rearranged form of amorphous Si3N4 with NH2 and NH, one impact of a neutral 5 eV Cl atom, incident along the normal, aimed at a point 0.1 Å from the highest Si atom, on a line that passes 0.60 Å from H 0.7 Å above the top and 0.66 Å from N at the top, slab at 0 K; r²SCAN molecular dynamics (remark: one trajectory, not a mean; a learned potential made the glass); greatest depth of the Cl (below the host's highest atom, negative above it): 0.39 Å; closest approach of the projectile to any H atom: 1.48 Å; closest approach of the projectile to any N atom: 2.00 Å; closest approach of the projectile to any Si atom: 1.94 Å